Calculated properties

[r²SCAN] LaRu₂B₂, (010)-cut slab, t ≈ 9 Å, outermost La atoms replaced with Y: workfunction = 4.19 eV
[r²SCAN] (101)-oriented tetragonal Zr₄PdAg surface [P4/mmm], film thickness 12.6 Å: workfunction = 3.25 eV
[LDA] (010)-oriented monoclinic Sn₅HgSe₆ surface [C2/m], film thickness 18.8 Å: workfunction = 4.51 eV
[GGA-PBEsol] (101̄0)-oriented hexagonal Mn₅Ir surface [P6̄2m], film thickness 7.6 Å: workfunction = 4.39 eV
[HSE] (100)-oriented tetragonal BaIr₂As₂ surface [I4/mmm], film thickness 8.1 Å: workfunction = 3.61 eV
[HSE] CoNi2Zn [I4/mmm], (100) surface, 5.3 Å film (remark: doubtful: the cells may be in different spin or electronic states, so their differences needn't come from the stated change): workfunction = 4.29 eV
[HSE] (110)-oriented orthorhombic Hf₃ZnO surface [Cmcm], film thickness 9.6 Å: workfunction = 3.63 eV
[LDA] TaOI₂, neutral missing Ta atom in a sheet, supercell size: 32 atoms (remark: doubtful: a missing or small moment may come from starting with too little spin, or none): workfunction = 5.17 eV
[HISS] (101)-oriented tetragonal SrNi₂Si₂ surface [I4/mmm], film thickness 3.7 Å: workfunction = 4.54 eV
[GGA-PBEsol] Cr4Rh4Ni5 [I4/m], (110) surface, 6.5 Å film: workfunction = 4.40 eV
[LDA] IrPd₂Sn₄, (101̄1)-cut slab, thickness ≈ 11 Å, indices referred to the ordered cell, Pb substituted for the outermost Sn: workfunction = 4.21 eV
[MS0] Fe, (0001) film, about 8 Å thick, with In for the outermost Fe (remark: doubtful): workfunction = 2.89 eV
[r2SCAN+D3(BJ)-ATM] Ti2Nb5Mo [I4/mmm], (100) surface, 11.4 Å film: workfunction = 4.60 eV
[HSE] (100)-oriented tetragonal YIr₂P₂ surface [P4/nmm], film thickness 8.2 Å: workfunction = 4.26 eV
[optPBE-vdW] orthorhombic HoSI [Pmmn], two-dimensional (2D) nanosheet, 1-layer slab: workfunction = 6.44 eV
[r2SCAN+rVV10] (112̄0)-oriented trigonal NiBiTe surface [P3m1], film thickness 8.0 Å: workfunction = 4.57 eV
[r²SCAN] (001)-oriented monoclinic V₂Mo₅ surface [C2/m], film thickness 20.4 Å: workfunction = 3.71 eV
[HSE12s] (100)-oriented monoclinic Pt₂NiCu₃ surface [C2/m], film thickness 11.7 Å: workfunction = 4.62 eV
[optB86b-vdW] trigonal NiSe₂ (nickel diselenide) [P3̄m1], two-dimensional (2D) nanosheet, 2L: workfunction = 5.24 eV
[r2SCAN+rVV10] (112̄0)-oriented rhombohedral MgLaPdAg surface [R3m], film thickness 4.6 Å: workfunction = 3.07 eV
[r²SCAN] (112̄0)-oriented hexagonal Ti₂PBi surface [P6₃/mmc], film thickness 3.6 Å: workfunction = 4.68 eV
[r2SCAN+SOC] MoPt2Ag [P4/mmm], (110) surface, 3.9 Å film: workfunction = 4.93 eV
[BEEF-vdW] (101)-oriented tetragonal MoIr₅Al₄ surface [P4/mmm], film thickness 11.4 Å: workfunction = 4.26 eV
[v2-sregTM] (101)-oriented tetragonal Nb₂Cu surface [I4/mcm], film thickness 5.7 Å: workfunction = 4.17 eV
[HISS] SrCuAs, (11-20) film, about 8 Å thick (on the ordered crystal's own axes), with Bi for the outermost As (remark: doubtful: this k-mesh is coarse for a metal): workfunction = 3.27 eV
[LDA] SnSeTe, Fe-for-Sn substitution in a sheet, 1/8 substitution: workfunction = 5.29 eV
[LDA] Sb₂Te₃ (diantimony tritelluride), Cl-for-Te substitution (3-fold site) in a sheet, 1/36 substitution (remark: doubtful): workfunction = 4.45 eV
[HSE] (112̄0)-oriented hexagonal V₄AlC₂P surface [P6̄m2], film thickness 7.4 Å: workfunction = 4.05 eV
[HSE] (110)-oriented tetragonal CaZr₄Zn₅ surface [P4/mmm], film thickness 4.7 Å: workfunction = 3.68 eV
[HISS] La2WMoC3 [Cm], (010) surface, 6.8 Å film: workfunction = 2.76 eV
[GGA-PBEsol] Zr2VS4Te2, sheet (remark: doubtful): workfunction = 5.32 eV
[r2SCAN+SOC] tetragonal Cu₃Ge (tricopper germanide) [I4/mmm], (100) surface, film thickness 7.3 Å: workfunction = 4.56 eV; vs experiment: Cu3Ge (Pmmn): work function = 4.47 eV (epitaxial film on sapphire, average value, Kelvin probe force microscopy)